PBEsol+DMFT gives Rh₃Mg₂In (P3̄m1) a long-time d-shell moment in the paramagnet (maximum over sites) of 0.057 Bohr magnetons, a maximum equal-time d-shell moment of 1.064 Bohr magnetons and a ratio of the quasiparticle effective mass to the band mass of 1.134.
PBEsol+DMFT gives Zr2RuSi2 (Immm) a long-time d-shell moment in the paramagnet (maximum over sites) of 0.081 Bohr magnetons, a maximum equal-time d-shell moment of 1.475 Bohr magnetons and a ratio of the quasiparticle effective mass to the band mass of 1.048.